Computed values

When the transition state of the gas-phase protolysis Pt(MeCp)(CH3)F2 + HF → Pt(MeCp)F3 + CH4 (singlet path) is calculated with ωB97X-D3(BJ), the r_H–C (forming bond) is 1.29 Å and the Mayer bond order of the forming H-C bond is 0.51.

When In on Ga's site next to interstitial Be in wurtzite GaN in P63mc (charge +2) is calculated with r2SCAN (remark: such values missed their lab check, which had only other elements), the mean initial-state Ga 2p binding energy shift of 2 atoms at 2.0 Å from the defect centre, relative to the pristine crystal is 1.35 eV, the initial-state Ga 2p core-level binding energy shift relative to the pristine crystal for an atom 2.3 Å from the defect center is 1.01 eV, the gallium 2p initial-state chemical shift in binding energy, referenced to the perfect lattice and averaged over the 2 atoms in the lower-valued of 2 distinct sets lying 3.9 Å from the centre of the defect is 0.99 eV and the Ga 2p BE shift vs. defect-free bulk in the initial-state approximation (single atom 3.9 Å from the defect centre, higher-valued of 2 environments at this distance) is 1.34 eV.

We ran optB88-vdW//rev-vdW-DF2 on SiHCl3 adsorbed at 2.4 (CH3)3CN nm⁻² precoverage on the Si-terminated tetragonal MoSi2(112) surface (1.65 nm² cell) (remark: the same calculation in rev-vdW-DF2 missed its lab check on clean surfaces) and found that its energy of adsorption (negative = exothermic) is -0.51 eV.

We ran RPBE on rescaled rev-vdW-DF2 geometries on inward diffusion of O at the Si-terminated (011) surface of RhSi in the MnP structure (axes b < a < c, the most weakly bound atom of an adsorbed layer of 5.1 O atoms/nm² (4 per cell), with the others left on the surface, from its most stable site on the surface to that up to 2.15 Å deep) (remark: not checked against measurements; metastable, as a structure with a displaced host atom lies lower; the saddle leads to a state with a displaced host atom) and found that its overall activation barrier Ea (not ZPE-corrected) is 1.79 eV.

We ran r²SCAN with HSE06 band edges on Sr substituting for Al (Sr_{Al}) in Ga3AlP4 in P-43m, no. 215 (an ordered alloy) (remark: a charge may not be stable; this method missed its lab check) and found that its (+/0) level relative to the valence band maximum is 0.10 eV and its (+/0) level's depth below the conduction band minimum is 2.19 eV.

When the etch step (*N)SiF3 + HF(g) + H2O(g) → *NH + H2O(g) + SiF4(g) (HF breaking the last Si-N back bond, with H2O as the proton's relay; once the site has reacted with 2 HF) on β-Si3N4(0001) with 6.0 OH and 6.0 NH per nm² (1.50 nm² cell) is calculated with HSE06-D3(BJ)//r²SCAN+rVV10 (remark: not checked against measurements; the reference surface relaxed to a lower form; the surface is metastable, as it has a lower form), the ΔE (separated reactants → separated products) is -0.67 eV, the reaction energy ΔEr (free reactants to adsorbed products, desorption excluded) is -1.53 eV and the energy required to desorb both gaseous products is 0.86 eV.

We ran ωB97X-D3(BJ) on the vapor-phase conversion of RhF6 to Rh(CH3N(CH3)NH)F5 by protonolysis with (CH3)2NNH2 (byproduct HF) and found that its H-F distance (new bond, second product) is 0.93 Å and its Mayer's bond order for the new hydrogen-fluorine bond in the second-listed product is 0.97.

When the etch step (*O)3Si(CF3) + HCl(g) → (*O)3SiCl + CHF3(g) (HCl replacing CF3) on α-cristobalite SiO2(101) at a single-silanol coverage of 4.9 groups/nm² (1.63 nm² cell) is calculated with HSE06-D3(BJ)//r²SCAN+rVV10 (remark: r2SCAN+rVV10 missed its lab check on barriers), the E(TS) − E(adsorbed reactants) is 2.79 eV.

When the reaction Rh(hfac)(CO)2* → Rh(hfac)(CO)* + CO* on Rh(111) precovered with 0.6 hfac per nm² (1.57 nm² cell, hfac: hexafluoroacetylacetonate) is calculated with rev-vdW-DF2 (remark: this method missed its lab check on clean surfaces' barriers), the activation energy (Ea) relative to the adsorbed reactant state is 0.43 eV, the apparent activation energy relative to the gas-phase reactant is -2.81 eV and the change in transition-state energy from the clean surface, with both energies relative to the gas is 0.17 eV.

We ran CCSD(T)//ωB97X-D3(BJ) on the gas-phase ion-pair formation e⁻ + NbEtCl4 → NbCl4⁻ + C2H5⁺ + e⁻ (remark: not checked against measurements; some of this molecule's thresholds have a large triples correction) and found that its 0 K thermochemical threshold energy is 7.16 eV.

When a C atom (in C4H13N2Si; bonded to 3 H and N; one of 4 alike) of the adsorbed product of the step O-H* + SiH(NMe2)3 → O-SiH(NMe2)2* + HNMe2 on ZrO2(-111) (monoclinic, hydroxylated, bridging OH at 4.5 nm⁻²) (coverage 0.75 per nm²) is calculated with HSE06 ΔSCF on r²SCAN+rVV10 geometries (remark: its lab check passed, but had no case like this; the product may have lower forms), the BE(C 1s) relative to E_vac of the surface prior to adsorption (single-line experimental calibration) is 290.87 eV.

When magnesium-doped BP (F-43m) with a dopant concentration of 6.7×10²⁰ atoms/cm³ (1.56% of the boron replaced) (periodic array of neutral dopants, at the undoped r2SCAN lattice, no spin-orbit coupling) is calculated with HSE06 on r²SCAN geometries (remark: not checked against measurements; its carriers are neither clearly free nor bound), the CBM energy of the doped crystal relative to the pristine CBM, after alignment at the host cores is 0.039 eV, the spectral weight PKm(k) of the conduction band edge state is 96 % and the magnesium character of the conduction band edge is 0.4 %.

We ran r2SCAN on interstitial O in amorphous InGaZnO4 (cooled at 270 K/ps) (at a site where it rests at charge 0 as a peroxide ion, with O bonded to Zn at 2.01 Å, Zn at 2.05 Å, In at 2.34 Å, and O bonded to Zn at 2.06 Å, Ga at 2.14 Å, Fermi level at the conduction band minimum, against ½O2) (remark: a learned potential made the glass; not checked against measurements, and a related check on crystals missed; one site in one model; includes a lasting rearrangement of the glass) and found that its energy of formation for charge state 0 is 0.74 eV.

We ran CCSD(T)//ωB97X-D3(BJ) on gaseous MoCl4Br (name: bromotetrachloromolybdenum) (remark: not checked against measurements) and found that its adiabatic ionization potential is 9.06 eV, its electron affinity (vertical) is 3.78 eV, its adiabatic electron affinity EA_ad is 4.21 eV and its VDE (anion) is 4.29 eV.

We ran LC-ωPBE-D3(BJ)/SMD//B3LYP-D4 with no outer waters on the aqueous conversion of [Mn(C3H2O4)2(H2O)2]²⁻ (octahedral, sextet, ligand bound by 4 carboxyl O) to [Mn(C3H2O4)2]²⁻ (tetrahedral, sextet, ligand bound by 4 carboxyl O) (balanced by liquid water; ligand, in any protonation state: malonate) (remark: not checked against measurements) and found that its ΔG° at 25 °C is 5.5 kJ/mol.

We ran HSE06 ΔSCF on r²SCAN geometries on an O atom (of a hydroxyl; neighbours In at 2.10 Å (which has 6 O), Zn at 2.11 Å (4 O), Zn at 2.43 Å (5 O); H at 0.968 Å; 0.97 Å from the defect) at interstitial H (charge +1; as a hydroxyl; nearest metals Zn at 2.5 Å, In at 2.6 Å, Zn at 2.6 Å, Zn at 2.6 Å and In at 3.0 Å) in amorphous In-Zn oxide (In:Zn = 1:2) (remark: a learned potential made the glass; includes a lasting rearrangement of the glass; without the cell's charged background, about 0.2 eV higher per unit of positive charge) and found that its O 1s XPS binding energy shift vs. the mean over O atoms in the defect-free film is 1.38 eV.

When aqueous acid attack by H3O⁺ on cluster-modeled low-k organosilicate (Si(CH3)(OH)2-OSiH3) with hydrolytic Si-O bond rupture (no further explicit waters, etchant at 1 mol/L, associative path) is calculated with ωB97M-V/SMD//B3LYP-D4 (remark: this method missed its lab check; with so few waters the separated reactants lie too high, so the etchant seems too reactive), the G(reactant complex) − G(separated reactants) at 25 °C is -7.2 kJ/mol, the ΔG_TS1 relative to the sum of the isolated reactants (Si–O bond making, T = 25 °C) is 62.3 kJ/mol, the free energy of the adduct intermediate relative to the isolated reactants at 25 °C is 50.7 kJ/mol, the ΔG‡(TS2) with respect to the separated reactants for Si–O bond scission at 25 °C is 54.8 kJ/mol and the G_rel of the product complex (25 °C, reference: infinitely separated reactants) is 24.5 kJ/mol.

When the gas-phase protolysis Mo(CH3O)F5 + CH3OH → Mo(CH3O)2F4 + HF is calculated with ωB97X-D3(BJ), the entropy of activation at 298 K and 1 bar (singlet pathway, from separated reactants) is -189.7 J/(mol K) and the ZPE(TS) − ΣZPE(isolated reactants) for the singlet path is 1.6 kJ/mol.

When Zn substituting for Mo (Zn_{Mo}) in 2H-MoS2 is calculated with DD-RSH-CAM, the (-/2-) level's depth below the conduction band minimum is 0.36 eV.

When the reaction cyclo[CH2CH2CH2CH2CH2]* → cyclo[CH2CH2CH2CH2CH]* + H* on Si/Ti-terminated C54-TiSi2(131) (axes a < b < c) is calculated with r²SCAN+rVV10//rev-vdW-DF2 (remark: not checked against measurements), the reaction energy with each species adsorbed separately is 0.14 eV.

We ran HSE06-D3(BJ)//r²SCAN+rVV10 on the etch step *Zn + *OH + HI(g) → *Zn-I + H2O(g) (HI turning OH into H2O) on hydroxylated wurtzite ZnO(10-10), with 3.0 terminal OH, 3.0 bridging OH and 3.0 H2O per nm² (1.34 nm² cell) (remark: not checked against measurements; no saddle was found; the barrier from the intact adsorbed state is unknown) and found that its overall Ea (max. rise from any state to a later one, incl. desorption) is 0.01 eV.

We ran DD-RSH-CAM + a hydrogenic model with r²SCAN's band mass on Sb substituting for Se (Sb_{Se}) in rock-salt PbSe (remark: spin-orbit coupling matters here, and is left out; this method missed its lab check) and found that its (0/-) level relative to the valence band maximum is 0.00 eV and its (0/-) level's depth below the conduction band minimum is 0.54 eV.

When the removal of one surface atom as Au(g) on S-covered Au(100) at a coverage of 3.0 S atoms/nm², starting from the clean surface (1.34 nm² cell) is calculated with r²SCAN+rVV10 (remark: not checked against measurements; an upper bound), the removal energy at the easiest site found, with any ligands taken from the surface is 4.01 eV.

We ran r²SCAN+rVV10 on an Os adatom on bare TaC(100) (remark: this method missed its lab check on barriers) and found that its Ea for hopping along the fast-diffusion direction is 0.367 eV.

We ran HSE06-D3(BJ)//r²SCAN+rVV10 on the reaction Zr(NMe2)2* + F* + Ga(NMe2)3(g) → Zr(NMe2)3* + GaF(NMe2)2(g) at the added Zr atom (originally bonded to 6 F) on β-ZrF4(100) with one added ZrF4 unit (1.54 nm² cell) (remark: not checked against measurements; a state may be metastable) and found that its ΔE of ligand uptake is -0.35 eV.

We ran TASK on As substituting for In near the interface of HfO2 with In-terminated InAs(001) (3.5 Å into the InAs from interface 2, the lower cation-terminated (001) face of InAs against HfO2, at a site bonded to 4 As) (remark: one site in one model; shallow levels aren't counted) and found that its thermodynamically stable charge state for EF at the InAs valence band maximum is 2 e and its q (EF at InAs CBM) is 0.00 e.

We ran r2SCAN on an ordered alloy with Bi on 1 of 8 As sites in GaAs in F-43m (neutral Ga8As7Bi cell of symmetry F-43m, in tension along [111], other stresses relaxed) and found that its ε_trans (⊥ load, ⊥ [1-10]) at ε_axial = +1% is -0.2 %, its ε_trans (⊥ load, ⊥ [1-10]) at ε_axial = +2.5% is -0.4 %, its ε_trans (⊥ load, ⊥ [1-10]) at ε_axial = +5% is -0.7 %, its ε_trans (⊥ load, ⊥ [1-10]) at ε_axial = +7.5% is -1.0 %, its ε_trans (⊥ load, ⊥ [1-10]) at ε_axial = +10% is -1.2 % and its ε_trans (⊥ load, ⊥ [1-10]) at ε_axial = +12.5% is -1.3 %.

We ran r2SCAN on one impact of a neutral 25 eV Ar atom on H-Si(111) with one Si-H bond on each topmost Si atom (incident along the normal, on a line that passes 1.72 Å from H 1.5 Å above the top and 1.72 Å from Si at the top, slab at 0 K) (remark: not checked against measurements; a longer run might end differently; one trajectory, not a mean) and found that its post-impact energy change, relaxed slab holding the Ar plus departed species at rest, referenced to the pristine slab plus free projectile is 7.00 eV.

When an interface-adjacent In vacancy in the Al2O3/In0.5Ga0.5As(001) heterostructure with a cation-terminated In0.5Ga0.5As surface (6.4 Å into the In0.5Ga0.5As from interface 2, the lower cation-terminated (001) face of In0.5Ga0.5As against Al2O3, at a site bonded to 4 As, Fermi level at the VBM of In0.5Ga0.5As, against tetragonal In) is calculated with HSE06 (remark: one site in one model; the defect moves or rebonds away from this site; a hybrid's energy for a metal is a doubtful reference; not checked against measurements), the formation energy for a defect charge of +3 is 2.51 eV, the formation energy for a defect charge of +2 is 3.15 eV, the formation energy for a defect charge of +1 is 2.87 eV and the formation energy for a defect charge of 0 is 3.57 eV.

When Ga on In's site next to Mo on In's site in bixbyite In2O3 in Ia-3 (in its lowest form at each charge) is calculated with DD-r²SCAN (remark: not checked against measurements), the defect relaxation volume in charge state +2 at EF = E_VBM is -10.2 Å³ and the ΔV_rel (q = +2, EF = EC) is 1.2 Å³.

We ran r2SCAN on a near-interfacial V_Ge center in a GeO2-on-Ge(001) stack (0.1 Å into the amorphous GeO2 from interface 2, at a site bonded to 1 Ge + 3 O) (remark: one site in one model; shallow levels aren't counted; includes a wider rearrangement of the stack) and found that its Fermi-level-independent charge state within the band gap of Ge is 0.00 e.

When substitutional zinc (Zn_Hf) near the interface in an amorphous HfO2-on-InGa3Zn2O8 stack, both layers amorphous (1.3 Å into the amorphous HfO2 from interface 2, at a site bonded to 6 O) is calculated with HISS (remark: one site in one model; not converged with the cell's size; the same calculation in HSE06 missed its lab check), the effective correlation energy U (negative for negative-U behavior), charge state -1 is 0.20 eV.